Calculated properties

formula; space group; case; theory; remark; result
LaCoNiP2(100) surface; I-4m2; 7.6 Å film; BEEF-vdW; doubtful: it includes the strain energy of another functional's geometry; surface formation energy 1.2 J/m²
PtPd2Cu9; P4/mmm; -; r2SCAN meta-GGA; -; DOS near EF (about ±0.4 eV) 0.379 states/eV per atom
RbCdBiBr2Cl4; C2; -; DFT-LDA; -; average electron effective mass 0.87 m0
SnTiF6; C2/c; neutral H in an interstitial position, 48-atom cell; r2SCAN meta-GGA; -; "cell spin magnetic moment 1 μ_B; largest single-site spin moment (m_max) 0.378 μ_B"
SrPO3F(001) surface; P21/c; 6.9 Å film; HSE06 hybrid DFT; -; ionization energy 8.0 eV
NbMn2; P63/mmc; -; DFT-LDA; -; DOS near EF (about ±0.4 eV) 1.490 states/eV per atom
Sr2Cu; Pnma; (010) surface, 8.6 Å film; HSE06 hybrid DFT; -; computed band gap 0.0 eV
W2Cu5Pt7Ni2; I-42m; -; EAM (force field); doubtful: it relaxed to a cell whose proportions differ from the given one's by over 8%; mean atomic volume 13 Å³/atom
V3Al; P4/mmm; -; r2SCAN meta-GGA; -; "a 3.067 Å; lattice parameter c 5.848 Å; theoretical density 5.429 g/cm^3; average distance from each atom to its closest neighbor 2.578 Å; closest atom–atom distance 2.539 Å"
CsRbLa2O4(11-20) surface; P-6m2; 9.3 Å film; DFT (PBEsol); -; surface formation energy 0.7 J/m²
Ti2NbRu6Al3; P-3m1; neutral Al-on-Ru antisite (next to 4 Al, 1 Nb and 3 Ti), 36-atom cell; DFT (PBEsol); -; DOS near EF (about ±0.4 eV) 0.480 states/eV per atom
MnIr4; I4/m; -; DFT-LDA; not the ground state; computed band gap 0.0 eV
Ag2AlTe3; Cc; Sb on the Te site (site 3 of 3), 1 in 18; PET-MAD-S 1.6 (machine-learned potential); doubtful: the cells may differ in a second way, such as a distortion that only some of them made, so their differences needn't come from the stated change; ΔE_sub 1.2 eV
Ca4Bi2O; I4/mmm; S substituting for Bi, 1 in 10; r2SCAN meta-GGA; -; "a 4.703 Å; lattice parameter c 16.50 Å; average distance from the impurity site to the 9 nearest atoms 3.228 Å; relative change in volume per atom -1.426 %"
SrCo2PAs; I4mm; Ir on the Co site, 1 in 10; DFT-LDA; -; "DOS near EF (about ±0.4 eV) 0.755 states/eV per atom; degree of spin polarisation around EF 5.77 %; cell spin magnetic moment 1.946 μ_B; largest single-site spin moment (m_max) 0.274 μ_B"
In2GaAlP4; Pm; neutral Ga vacancy (site 1 of 2), 32-atom cell; r2SCAN meta-GGA; -; "mean radial displacement of the defect's first coordination shell (positive outward) -0.118 Å; maximum host-atom displacement Δr_max 0.268 Å"
MnFe2PdNi2(110) surface; P4mm; 7.4 Å film; HSE06 hybrid DFT; -; computed band gap 0.0 eV
Pt3Ni5; P4/mmm; -; DFT (PBEsol); -; lowest ω_opt(Γ) (< 0 if imaginary) 63.89 1/cm
Ga6PAs5(100) surface; C2; 11.9 Å film; HSE12; -; computed minimum direct band gap 1.844 eV
Cs2PtF4Cl2(100) surface; I4/mmm; 10.4 Å film; DFT (PBEsol); -; ionization energy 6.6 eV
IrSn4(010) surface; Ccce; 11.5 Å film; HSE06 hybrid DFT; doubtful: it includes the strain energy of another functional's geometry; surface formation energy 0.7 J/m²
Na2YInI6; R3; Hg on the Na site (site 2 of 2), 1 in 6; HSE06 hybrid DFT; -; "computed largest spacing between adjacent energy levels near the Fermi level 1.916 eV; computed HOMO-LUMO gap 0.727 eV; cell spin magnetic moment 1 μ_B; largest single-site spin moment (m_max) 0.445 μ_B"
Zr2AgAl2; P4/mbm; -; DFT (PBEsol); -; "DOS near EF (about ±0.2 eV) 0.448 states/eV per atom; shear modulus (VRH average) 73.29 GPa; VRH-averaged elastic modulus E 181.3 GPa; elastic stiffness coefficient c11 188.8 GPa; elastic stiffness coefficient c12 85.61 GPa; elastic stiffness coefficient c13 79.21 GPa"
La2Ir3RhGe4; P-4m2; neutral Rh-on-Ge antisite defect (site 1 of 3), 30-atom cell; DFT (PBEsol); -; DOS near EF (about ±0.4 eV) 0.572 states/eV per atom
Ti2TaNbAl10Hg2; Pmm2; close pair; HISS+SOC; doubtful: it includes the strain energy of another functional's geometry; E_int of the pair (< 0 for attraction) -0.846 eV
Mg3ScNi4(110) surface; P4/mmm; 8.7 Å film; BLYP; -; work function φ 3.0 eV
CsNa2TaS4; I-42m; -; RS-DDH; -; "computed largest spacing between adjacent energy levels near the Fermi level 4.498 eV; computed HOMO-LUMO gap 4.498 eV"
Mg4ScTi3Rh4Pt4; P-42m; -; r2SCAN meta-GGA; -; DOS near EF (about ±0.4 eV) 0.524 states/eV per atom
Ga2Al5BAs8; Fmm2; neutral As vacancy (site 2 of 4), 32-atom cell; DFT (PBEsol); doubtful; computed largest spacing between adjacent energy levels near the Fermi level 0.336 eV
MgHgS2(010) surface; Cm; 4.1 Å film; sX-LDA; -; conduction band minimum below the vacuum level 4.0 eV
MgTiTa(110) surface; P4/nmm; 4.6 Å film; HSE06 hybrid DFT; doubtful: it includes the strain energy of another functional's geometry; surface formation energy 1.8 J/m²
HfPt2; I4/mmm; (101) surface, 12.7 Å film; mBEEF; doubtful: it includes the strain energy of another functional's geometry; surface formation energy 1.9 J/m²